DFT results

Crystal  System  Theory  Remark  Result
methylated silica glass (SiCOH) with equal numbers of methyl groups and Si atoms (simulation cell Si₂₂C₂₂O₃₃H₆₆)  one CO2 molecule, energetically preferred site in one glass model, centered 2.13 Å from the nearest atom of the unperturbed network, closest approach C–H at 2.56 Å, guest at rest  r2SCAN+rVV10  the glass is a bond-switching model  harmonic wavenumber of the guest with the glass held still (7th highest mode) 100 cm-1; harmonic wavenumber of the guest with the glass held still (8th highest mode) 100 cm-1; harmonic wavenumber of the guest with the glass held still (9th highest mode) 80 cm-1
hydrogenated amorphous silicon nitride (SiN:H) with 20% H (modelled as Si44N62H26)  one H2 molecule, at one cell's lowest site, centred 2.26 Å from the nearest atom of the undisturbed glass, closest contact H to H 2.25 Å, at rest  r2SCAN+rVV10  the glass is a bond-switching model  harmonic wavenumber of the guest with the glass held still (highest mode) 4310 cm-1; harmonic wavenumber of the guest with the glass held still (2nd highest mode) 410 cm-1; harmonic wavenumber of the guest with the glass held still (3rd highest mode) 240 cm-1; harmonic wavenumber of the guest with the glass held still (4th highest mode) 200 cm-1; harmonic wavenumber of the guest with the glass held still (5th highest mode) 120 cm-1
borophosphosilicate glass with three B and two P to 14 Si (modelled as Si28B6P4O75)  one Xe atom, at one cell's bottleneck, in a ring of 5 Si, 2 B and 7 O atoms, centred 2.01 Å from the nearest atom of the undisturbed glass, closest contact Xe to O 2.71 Å, at the transition state  r2SCAN+rVV10  the glass is a bond-switching model; bonds of the glass change; counted from a lower form of the glass  harmonic wavenumber of the guest with the glass held still (highest mode) 180 cm-1; harmonic wavenumber of the guest with the glass held still (2nd highest mode) 140 cm-1
carbon-bridged OSG (SiCOH) with bridging CH₂:O = 1:3 (model Si₃₂C₁₆O₄₈H₃₂)  one NH3 molecule, at the TS, bottleneck of one cell, d(center–nearest atom) = 1.67 Å in the unperturbed host, guest–host d_min = 2.08 Å for H···O  r2SCAN+rVV10  the glass is a bond-switching model  harmonic wavenumber of the guest with the glass held still (highest mode) 3620 cm-1; harmonic wavenumber of the guest with the glass held still (2nd highest mode) 3540 cm-1; harmonic wavenumber of the guest with the glass held still (3rd highest mode) 3450 cm-1; harmonic wavenumber of the guest with the glass held still (4th highest mode) 1660 cm-1; harmonic wavenumber of the guest with the glass held still (5th highest mode) 1640 cm-1; harmonic wavenumber of the guest with the glass held still (6th highest mode) 1130 cm-1
hydrogenated amorphous silicon carbonitride (a-SiCN:H, 21 at.% H, Si₄₆N₃₂C₂₆H₂₈ cell)  one H2 molecule, saddle point at one simulation cell's bottleneck, Si9C4N5 ring, centered 1.55 Å from the closest atom of the pristine glass, closest contact H···H = 1.71 Å  r2SCAN+rVV10  the glass is a bond-switching model; for the intact gas, which may also react with the glass  harmonic wavenumber of the guest with the glass held still (highest mode) 4450 cm-1; harmonic wavenumber of the guest with the glass held still (2nd highest mode) 790 cm-1; harmonic wavenumber of the guest with the glass held still (3rd highest mode) 660 cm-1; harmonic wavenumber of the guest with the glass held still (4th highest mode) 460 cm-1; harmonic wavenumber of the guest with the glass held still (5th highest mode) 380 cm-1
hydrogenated a-SiC containing 42 atom % H (Si₄₀C₄₄H₆₀ supercell)  one H2O molecule, guest stationary in the most stable position of one cell, its centre 2.12 Å from the nearest atom of the empty glass, nearest guest–host pair H–H at 1.82 Å  r2SCAN+rVV10  the glass is a bond-switching model  harmonic wavenumber of the guest with the glass held still (highest mode) 3770 cm-1; harmonic wavenumber of the guest with the glass held still (2nd highest mode) 3680 cm-1; harmonic wavenumber of the guest with the glass held still (3rd highest mode) 1590 cm-1; harmonic wavenumber of the guest with the glass held still (4th highest mode) 450 cm-1; harmonic wavenumber of the guest with the glass held still (5th highest mode) 350 cm-1; harmonic wavenumber of the guest with the glass held still (6th highest mode) 240 cm-1
glassy SiO₂  one NH3 molecule, energetically preferred site in one glass model, centered 2.48 Å from the nearest atom of the unperturbed network, closest approach N–Si at 2.02 Å, guest at rest  r2SCAN+rVV10  a learned potential made the glass  harmonic wavenumber of the guest with the glass held still (highest mode) 3550 cm-1; harmonic wavenumber of the guest with the glass held still (2nd highest mode) 3520 cm-1; harmonic wavenumber of the guest with the glass held still (3rd highest mode) 3420 cm-1; harmonic wavenumber of the guest with the glass held still (4th highest mode) 1630 cm-1; harmonic wavenumber of the guest with the glass held still (5th highest mode) 1620 cm-1; harmonic wavenumber of the guest with the glass held still (6th highest mode) 1300 cm-1
amorphous Si2N2O  one H2O molecule, at one cell's bottleneck, in a ring of 6 Si, 3 N and 3 O atoms, centred 1.4 Å from the nearest atom of the undisturbed glass, closest contact H to O 1.47 Å, at the transition state  r2SCAN+rVV10  a learned potential made the glass; for the intact gas, which may also react with the glass  harmonic wavenumber of the guest with the glass held still (7th highest mode) 640 cm-1; harmonic wavenumber of the guest with the glass held still (8th highest mode) 390 cm-1
fluorinated silicate glass (SiOF) containing 7 at.% F (Si₃₆F₈O₆₈ cell)  one Xe atom, energetically preferred site in one glass model, centered 3.01 Å from the nearest atom of the unperturbed network, closest approach Xe–F at 3.14 Å, guest at rest  r2SCAN+rVV10  the glass is a bond-switching model  harmonic wavenumber of the guest with the glass held still (highest mode) 70 cm-1; harmonic wavenumber of the guest with the glass held still (2nd highest mode) 60 cm-1; harmonic wavenumber of the guest with the glass held still (3rd highest mode) 30 cm-1
amorphous silicon oxycarbide with 9% C and no H (modelled as Si42C10O64)  one triplet O2 molecule, at one cell's lowest site, centred 3.08 Å from the nearest atom of the undisturbed glass, closest contact O to O 3.04 Å, at rest  r2SCAN+rVV10  the glass is a bond-switching model; the search can miss sites where the gas takes an electron or reacts  harmonic wavenumber of the guest with the glass held still (highest mode) 1640 cm-1; harmonic wavenumber of the guest with the glass held still (2nd highest mode) 110 cm-1; harmonic wavenumber of the guest with the glass held still (3rd highest mode) 90 cm-1; harmonic wavenumber of the guest with the glass held still (4th highest mode) 70 cm-1; harmonic wavenumber of the guest with the glass held still (5th highest mode) 40 cm-1
hydrogenated amorphous silicon carbonitride (a-SiCN:H, 39 at.% H, Si₃₆N₂₂C₂₈H₅₄ cell)  one Kr atom, energetically preferred site in one glass model, centered 2.82 Å from the nearest atom of the unperturbed network, closest approach Kr–H at 2.85 Å, guest at rest  r2SCAN+rVV10  the glass is a bond-switching model  harmonic wavenumber of the guest with the glass held still (highest mode) 60 cm-1; harmonic wavenumber of the guest with the glass held still (2nd highest mode) 20 cm-1; harmonic wavenumber of the guest with the glass held still (3rd highest mode) 20 cm-1
SiBCN glass (H atomic fraction 8%, model stoichiometry Si₂₈B₂₄N₅₄C₈H₁₀)  one N2 molecule, energetically preferred site in one glass model, centered 3.14 Å from the nearest atom of the unperturbed network, closest approach N–H at 2.78 Å, guest at rest  r2SCAN+rVV10  the glass is a bond-switching model; for the intact gas, which may also react with the glass  harmonic wavenumber of the guest with the glass held still (highest mode) 2490 cm-1; harmonic wavenumber of the guest with the glass held still (2nd highest mode) 120 cm-1; harmonic wavenumber of the guest with the glass held still (3rd highest mode) 100 cm-1; harmonic wavenumber of the guest with the glass held still (4th highest mode) 100 cm-1; harmonic wavenumber of the guest with the glass held still (5th highest mode) 50 cm-1; harmonic wavenumber of the guest with the glass held still (6th highest mode) 30 cm-1
amorphous ZrO2  one Ar atom, at one cell's bottleneck, in a ring of 5 Zr and 5 O atoms, centred 1.74 Å from the nearest atom of the undisturbed glass, closest contact Ar to O 2.36 Å, at the transition state  r2SCAN+rVV10  a learned potential made the glass; bonds of the glass change; a lower path may be missing  harmonic wavenumber of the guest with the glass held still (highest mode) 360 cm-1; harmonic wavenumber of the guest with the glass held still (2nd highest mode) 280 cm-1
amorphous SiO₂ with one OH group per six Si atoms (Si₃₆O₇₅H₆ model)  one NH3 molecule, energetically preferred site in one glass model, centered 1.99 Å from the nearest atom of the unperturbed network, closest approach N–H at 1.57 Å, guest at rest  r2SCAN+rVV10  the glass is a bond-switching model  harmonic wavenumber of the guest with the glass held still (highest mode) 3570 cm-1; harmonic wavenumber of the guest with the glass held still (2nd highest mode) 3540 cm-1; harmonic wavenumber of the guest with the glass held still (3rd highest mode) 3430 cm-1; harmonic wavenumber of the guest with the glass held still (4th highest mode) 1640 cm-1; harmonic wavenumber of the guest with the glass held still (5th highest mode) 1630 cm-1; harmonic wavenumber of the guest with the glass held still (6th highest mode) 1160 cm-1
porous methylated silica glass (SiCOH) containing two CH3 groups per three Si (modeled by Si₂₇C₁₈O₄₅H₅₄)  one CH4 molecule, at the saddle point for passage through one cell's bottleneck, whose centre lies 2.79 Å from the closest atom of the undistorted glass network, closest approach 2.40 Å between H and H  r2SCAN+rVV10  the glass is a bond-switching model; what the saddle joins is unconfirmed; one of the path's saddles is unconfirmed, so the barrier may be too low; a lower path may be missing; the top is approximate, as no saddle converged  harmonic wavenumber of the guest with the glass held still (highest mode) 3160 cm-1; harmonic wavenumber of the guest with the glass held still (2nd highest mode) 3150 cm-1; harmonic wavenumber of the guest with the glass held still (3rd highest mode) 3140 cm-1; harmonic wavenumber of the guest with the glass held still (4th highest mode) 3030 cm-1; harmonic wavenumber of the guest with the glass held still (5th highest mode) 1550 cm-1; harmonic wavenumber of the guest with the glass held still (6th highest mode) 1540 cm-1
amorphous SiOCN with 11% H (modelled as Si40O40N18C10H14)  one H2 molecule, at one cell's bottleneck, in a ring of 11 Si, 5 N and 6 O atoms, centred 1.84 Å from the nearest atom of the undisturbed glass, closest contact H to H 1.86 Å, at the transition state  r2SCAN+rVV10  the glass is a bond-switching model; one of the path's saddles is unconfirmed, so the barrier may be too low  harmonic wavenumber of the guest with the glass held still (highest mode) 4360 cm-1; harmonic wavenumber of the guest with the glass held still (2nd highest mode) 540 cm-1; harmonic wavenumber of the guest with the glass held still (3rd highest mode) 450 cm-1; harmonic wavenumber of the guest with the glass held still (4th highest mode) 290 cm-1; harmonic wavenumber of the guest with the glass held still (5th highest mode) 210 cm-1